Calculated properties

I4/mmm Pt2Si(112) under a thin melt-quenched Al2O3 layer, layer areal density 51 atoms/nm², average of 2 samples, 137 Å² in-plane cell | PBEsol + Boltzmann transport (remark: the same calculation in r2SCAN missed its lab check on pure metals; a learned potential made the layer) | surface diffuseness 1 − p (0 = fully specular) 0.850 | resistivity increase due to surface scattering times film thickness, per surface, for thick films, averaged over the direction of current flow 25.65 μΩ cm nm | excess resistivity × film thickness per surface, thick-film limit, for current flow along [111̄] 24.03 μΩ cm nm | excess resistivity × film thickness per surface, thick-film limit, for current flow along [11̄0] 27.19 μΩ cm nm
NiAl(110) with 4.3 Cl per nm² on its terrace, etch step *NiCl + *Cl → NiCl2(g) (the Ni is an adatom, and takes Cl from the terrace), 0.92 nm² supercell | RPBE//r²SCAN+rVV10 (remark: not checked against measurements; its electronic state is in doubt; the open-shell product is less sure) | overall energy barrier, desorption included (largest energy rise from any state to any later state) 1.72 eV
adsorbed SiH₃ on CoSi(100) (mixed Co/Si termination, 12.8 Si/nm² preadsorbed), supercell area of 1.17 nm² | rev-vdW-DF2 | q_Bader(ads) 0.04 e | ΔΦ_ads 0.03 eV | harmonic ν_max of the adsorbate 2144 cm-1
F–Si(100)(2×1) with one Si–F bond per dimer atom, C atom (in C4H10Ga; bonded to 2 H, C and Ga; one of 2 alike) of reacted GaEt3 (split into C4H10FGa (with F from the slab, with no bond to the surface) and C2H5 (on Si)), adsorption density 0.85 nm⁻² | r²SCAN+rVV10 (remark: other products may be lower) | r(C-H) 1.09 Å | d_C-C 1.53 Å | r(C-Ga) 1.94 Å | z − z(top heavy atom of the adsorbate-free surface) 1.2 Å
low-density a-InGaZnO₄ model with ρ = 5.53 g·cm⁻³, In atom (neighbours O at 2.05, 2.09, 2.10, 2.16 and 2.20 Å; nearest metal Ga at 3.00 Å; 4.78 Å from the defect) at an O vacancy holding one H (charge 0; as H on metal; the missing O was bonded to 3 In and 1 Zn; nearest metals In at 1.8 Å, Zn at 2.2 Å, In at 2.5 Å, In at 2.7 Å and In at 2.8 Å) | HSE06 on r²SCAN geometries (remark: not checked against measurements; a learned potential made the glass; it may ionize in a larger cell; this method's Ga and In couplings were 30 to 70% too small in two measured radicals; the isotropic part lacks core polarization; this form is never the stable one in HSE06) | isotropic part of the ¹¹⁵In hyperfine tensor 45.1 MHz | ¹¹⁵In hyperfine coupling tensor principal component (smallest in magnitude) 44.5 MHz | principal ¹¹⁵In hyperfine coupling constant of intermediate magnitude 44.7 MHz | ¹¹⁵In A-tensor principal value (largest by absolute value) 46.1 MHz
a-InGaZnO (In:Ga:Zn = 1:3:6), Zn atom (bonded to 4 O; 2.40 Å from the defect) at interstitial H (charge -1; as a hydroxyl; nearest metals Ga at 2.3 Å, Zn at 2.4 Å, Zn at 2.7 Å, Zn at 2.8 Å and In at 3.0 Å) | HSE06 on r²SCAN geometries (remark: such values missed their lab check; a learned potential made the glass; metals trap two of the electrons, and in HSE06 such forms are almost never as stable as charge +1) | QCC C_Q for Zn-67 -30.8 MHz
bare bixbyite In2O3(111), ligand transfer O* + Htfac → O-H* + tfac* (tfac = trifluoroacetylacetonate), which hands tfac to a top In atom (originally bonded to 5 O), 1.78 nm² cell | RPBE//r²SCAN+rVV10 (remark: not checked against measurements) | adsorption energy of the reactant in the initial state, negative when bound 0.39 eV | energy of reaction, separated reactants to product 0.19 eV | reaction energy (from the separated reactants to the product, in the surface's lowest form found) -0.10 eV
elementary step cyclo[C(CH₂CH₂)CH(O)CHCHCHCH]* + O* -> cyclo[C(CH₂CH)CH(O)CHCHCHCH]* + OH* on the Ru(101̄1) surface | rev-vdW-DF2 (remark: not checked against measurements) | ΔEr (each adsorbed species calculated separately) 0.23 eV
In3AlAs4 (space group P-43m), B on Al's site, an ordered alloy | hybrid DFT (HSE06) | only stable charge state 0.00 e
H-passivated AlN(0001), except at the reaction site, reaction NH3(g) + Cl* → NH2* + HCl(g) (exchange with a surface group; the molecule's H atom bonds to the surface group's Cl atom, and the rest of the molecule stays on the surface) at a surface Al atom, 75% H coverage of the top-layer atoms, H bonded to a neighbouring Al, lateral cell area 1.00 nm² | r²SCAN+rVV10 (remark: not checked against measurements) | ΔE_ads before reaction (negative if bound) -2.80 eV | E(separated products) − E(separated reactants) 0.08 eV
slab model of the monoclinic HfO₂ (011) surface (P21/c, free-standing, 8 cation layers), both in-plane lattice parameters strained by -1.5%, bare faces | r²SCAN+rVV10 (remark: not checked against measurements) | bond length averaged over cation layer 1 as counted from each of the two surfaces 2.061 Å | bond length averaged over cation layer 2 as counted from each of the two surfaces 2.102 Å | bond length averaged over cation layer 3 as counted from each of the two surfaces 2.120 Å | bond length averaged over cation layer 4 as counted from each of the two surfaces 2.119 Å
the reaction 8 Mo(s) + Zn(C2H5)2(g) → 4 Mo2C(s) + Zn(s) + 5 H2(g) | rev-vdW-DF2 (remark: this method missed its lab check, putting depositions too far uphill) | electronic contribution to the reaction energy -1.86 eV | Gibbs free energy change at 200 °C for gaseous reactants and products each at 1 bar -4.88 eV | Gibbs free energy change at 300 °C for gaseous reactants and products each at 1 bar -5.28 eV | Gibbs free energy change at 400 °C for gaseous reactants and products each at 1 bar -5.71 eV